DFT results

a-Al2O3/crystalline HfTaC2 interface by r2SCAN (remark: a learned potential made the glass; this method failed its lab check) -> WF_eff 3.579 eV
a-HfSiO4/crystalline ZrC interface, with 7 O/nm² at the interface by r2SCAN (remark: a learned potential made the glass; this method failed its lab check) -> WF_eff 3.932 eV